DFT results

We ran HSE06 on CdPb<sub>4</sub>Te<sub>5</sub> (I4/mmm) (-1% biaxial strain in the (001) plane) and found that its calculated smallest direct gap is 1.293 eV, its energy relative to the unstrained cell is 2.559 meV/atom and its mean in-plane stress, positive in tension is -1.188 GPa.
When AlGaPSb (Pmc2<sub>1</sub>) is calculated with WC, the calculated smallest direct gap is 0.248 eV.